[AM05] TlKGe2Br6 (R3): m_e* = 0.58 mₑ
[r2SCAN+SOC] Zn2C3 (C2/m): m_e* = 0.86 mₑ
[BEEF-vdW] BiAlScLiO6 (R3): m_e* = 0.44 mₑ
[DFT (PBEsol)] Fr6H2BrCl3 (Cm): m_e* = 0.41 mₑ
[HSE06 hybrid DFT] SnZn2GeSb4 (I-4): m_e* = 0.03 mₑ
[DFT (PBEsol)] PdKNaC2 (P3m1): m_e* = 0.29 mₑ
[DFT (PBEsol)] In2CdSiO6 (R-3): m_e* = 0.20 mₑ
[DFT (PBEsol)] HfSr2Te4 (Pbam) (remark: doubtful: the gap is so narrow that the bands may be inverted): m_e* = 0.36 mₑ